DFT (PBEsol) predicts that MgY3N [No. 221] (remark: without LO-TO splitting) has an ω_max(Γ) of 348 cm-1.
MACE-MPA-0 (machine-learned potential) gives InGaBAlP4 [No. 6] (-2.4% uniaxial strain parallel to [001]) (remark: without LO-TO splitting) an ω_max(Γ) of 516 cm-1.